cubic MnFe5 [No. 216], (110) slab by DFT-r2SCAN -> surface energy γ 2.03 J m⁻²
hexagonal NbCr2GaC2 [No. 194], double counting: fixed, bands: pbesol, kelvin: 600 by PBEsol+DMFT at 600 K with a fixed double counting -> percentage of magnetic-ion-derived states at the poorer edge of the DMFT gap E_g, reported as 0 if E_g is zero or set by a wide band 0.00 %
rhombohedral Lu2Sc6CrN9 [No. 148] by DFT-HSE06 -> HSE06 Young's modulus 392 GPa, shear elastic modulus 165.2 GPa, HSE06 bulk modulus 210 GPa
orthorhombic Ni2SeS [No. 57] by r2SCAN+rVV10 -> ρ_calc 6.37 g/cm3, energy relative to competing phases 10 meV atom⁻¹, E_coh per atom 4.32 eV per atom
Cr2(OH)3Cl3 [Fdd2] by r2SCAN+U (remark: the magnetic order is undecided) -> total magnetic moment per atom 0.55 μB/atom
trigonal InMoN2 [No. 164] by r2SCAN+rVV10 -> E_f -0.38 eV per atom
Cu2TaAl [Cm], no spin by DFT-r2SCAN -> E_f -0.19 eV per atom
hexagonal LiFe3Ni3SiP3 [No. 187] by DFT-r2SCAN -> energy relative to competing phases 18 meV atom⁻¹, DOS at E_F 0.46 per eV per atom